Simulation summary

Tl3InZr2O10 (space group P-1, triclinic) was studied in DFT-r2SCAN (remark: no self-trapped carrier was found), where its electron self-trapping energy equals 0.00 eV.

Within r2SCAN+rVV10, Ta3MoS8 (space group Pma2, orthorhombic) is found to have a mean atomic volume of 19 A^3/atom.

Within DD-r2SCANH with spin-orbit coupling, ZrTaRu2SbTe (space group P-4m2, tetragonal) is found to have a theoretical band gap of 0.8 eV.

Within DFT-r2SCAN, TaMoC (space group P31m, trigonal) is found to have a shear elastic modulus of 155 GPa and a tensile modulus of 396 GPa.

MoHg7P12N (space group P6_3, hexagonal) was studied in r2SCAN+rVV10, where its mean atomic volume equals 21 A^3/atom.

Zr3Si2AsSe3 (space group Pmmn, orthorhombic) was studied in DFT-r2SCAN, where its shear elastic modulus equals 52 GPa and its tensile modulus equals 130 GPa.

GaAlO3 (space group R32, rhombohedral) was studied in DFT-r2SCAN, where its B0 equals 246 GPa.

LiFeIr3Al (space group P-6, hexagonal) was studied in DFT-r2SCAN, where its shear elastic modulus equals 100 GPa and its tensile modulus equals 258 GPa.